Calculated properties

With r2SCAN+rVV10, we obtain for monoclinic C8H12Ag2N4O6S in C2/c a distance to the next valence band of 0.00 eV.
With r2SCAN, we obtain for CrMnFe6 in R-3m a magnetic moment of 2.02 μB/atom.
Calculations on rhombohedral intermetallic Ta2Mo3 in R-3m with r2SCAN yield a mean Bader charge (Ta) of 0.55 e and a mean Bader charge (Mo) of -0.37 e.
With r2SCAN, we obtain for orthorhombic ZrV3B4 (zirconium vanadium boride) in Pmm2 a reflectance (450 nm) of 50 %, a reflectance (550 nm) of 49 %, a reflectance (633 nm) of 52 % and a reflectance (650 nm) of 52 %.
With r2SCAN, we obtain for rhombohedral CdRhF6 (cadmium rhodium fluoride) in R-3 a hole mass (in the ab plane) of 8.3 m_e and a hole mass (along c) of 13 m_e.
With r2SCAN, we obtain for monoclinic intermetallic Zr3Ag2In4 in C2/m an interband ε2 (0.5 eV) of 33, an interband ε2 (0.75 eV) of 28, an interband ε2 (1 eV) of 31, an interband ε2 (1.25 eV) of 27, an interband ε2 (1.5 eV) of 22 and an interband ε2 (2 eV) of 16.
With r2SCAN+U, we obtain for MgV2O2F6 in C2 an other spins edge below the valence band top of 1.89 eV and an other spins edge above the conduction band bottom of 0.86 eV.
Calculations on tetragonal intermetallic Y4MgRh5 in P4/mmm with r2SCAN yield a field gradient Vzz (Mg) of 0.13 ×10²¹ V/m², a field gradient's asymmetry (Mg) of 0.00, a quadrupole coupling size (Mg) of 0.623 MHz and a highest NQR line (Mg) of 0.187 MHz.
Calculations on hexagonal RbVBr3 (rubidium vanadium bromide) in P6_3/mmc with r2SCAN+U+rVV10 yield a gap slope with pressure of -26.6 meV/GPa, a calculated gap slope with log volume of 0.55 eV, a calculated least direct gap slope with log volume of 0.55 eV, a log moment slope with log volume of 0.09 and a hydrostatic bulk modulus of 20.6 GPa.
With r2SCAN, we obtain for rhombohedral CaHfN2 (calcium hafnium nitride) in R-3m an elastic constant (C11) of 398 GPa, an elastic constant (C12) of 87.6 GPa, an elastic constant (C13) of 73.2 GPa, an elastic constant (C33) of 370 GPa, an elastic constant (C44) of 123 GPa and an elastic constant (C14) of 3.8 GPa.
With r2SCAN, we obtain for tetragonal Ca2IrPt3Si4 (calcium iridium platinum silicide) in P-4m2 an electrons per atom (filled shells, Ir 5d) of 8.2, a band centre from the Fermi level (filled shells, Ir 5d) of -3.58 eV, an electrons per atom (filled shells, Pt 5d) of 9.0, a band centre from the Fermi level (filled shells, Pt 5d) of -4.64 eV, an electrons per atom (filled shells, Si 3p) of 3.0 and a band centre from the Fermi level (filled shells, Si 3p) of -4.25 eV.
Calculations on cubic intermetallic MgHfCuAu in F-43m with r2SCAN yield a mean Bader basin volume (Mg) of 5.6 Å³, a mean Bader basin volume (Hf) of 14.6 Å³, a mean Bader basin volume (Cu) of 19.4 Å³ and a mean Bader basin volume (Au) of 28.8 Å³.
With r2SCAN, we obtain for triclinic intermetallic MgGaSn in P-1 a field gradient Vzz (Mg) of 0.81 ×10²¹ V/m², a field gradient's asymmetry (Mg) of 0.98, a quadrupole coupling size (Mg) of 3.91 MHz, a highest NQR line (Mg) of 1.04 MHz, a field gradient Vzz (Ga) of 2.91 ×10²¹ V/m² and a field gradient's asymmetry (Ga) of 0.67.
With r2SCAN, we obtain for monoclinic AgC3O5N5 in P2_1/c an electron mass (along b) of 3.2 m_e.
Calculations on rhombohedral Tl2CaO2 (thallium calcium oxide) in R-3m with r2SCAN + SOC yield a r2SCAN gap with the coupling of 1.96 eV.
Calculations on tetragonal intermetallic TiVSn4 in I4/mcm with r2SCAN yield a formation energy of -0.11 eV/atom.